First-principles data

Task: estimate the r2SCAN shifted to the HSE06 gap result for cesium sulfamate (Pnma).
Answer: RI at 589 nm (along a) 1.57, b-axis refractive index at 589 nm 1.58 and index of refraction for c-polarized light (589 nm) 1.56

Q: What does r2SCAN+rVV10 give for SrAl2Cl8 (I41/acd)?
A: The Bader partial charge averaged over Sr sites is 1.65 e, the Bader partial charge averaged over Al sites is 2.46 e and the Bader partial charge averaged over Cl sites is -0.82 e.

Q: What does r2SCAN shifted to the HSE06 gap give for Li2La3CmSb2O12 (P1)?
A: The direct absorption onset at α = 1 μm⁻¹ is 6.17 eV, the calculated onset energy in excess of the band gap E_g is 0.50 eV, the direct absorption onset at α = 10 μm⁻¹ is 6.49 eV, the direct-transition absorption coefficient α(589 nm) is 0.00 per μm and the theoretical maximum power conversion efficiency of a 0.5 μm thick solar cell from direct absorption is 0.0 %.

Q: What does r2SCAN give for Ti5Fe4Ga (P4/mmm)?
A: The volume per atom is 13.9 Å3/atom.

Task: estimate the r2SCAN result for Cs3O10PU2 (C2/c).
Answer: Cs 5p electron count per atom (filled states) 5.9, occupied Cs 5p band centre relative to the VBM -6.72 eV, U 6d electron count per atom (filled states) 1.7, occupied U 6d band centre relative to the VBM -3.12 eV, U 5f electron count per atom (filled states) 2.5 and occupied U 5f band centre relative to the VBM -1.61 eV

Q: What does r2SCAN+U give for La2Co2O5 (Pnma)?
A: The pressure coefficient of the band gap dE_g/dP is -62.7 meV/GPa, the calculated hydrostatic deformation potential of the gap (dE_g/dlnV) is 7.10 eV, the calculated a_V (lowest direct gap) is 7.10 eV, the normalized volume derivative of the magnetic moment, (V/M)(dM/dV) is 0.16 and the incompressibility K is 113 GPa.

Q: What does r2SCAN+rVV10 give for LaRb2Se4Y (P2/m)?
A: The volume per atom is 31.9 Å3/atom.

Q: What does r2SCAN give for La14ZnIn (P4/mmm)?
A: The volume per atom is 34.6 Å3/atom.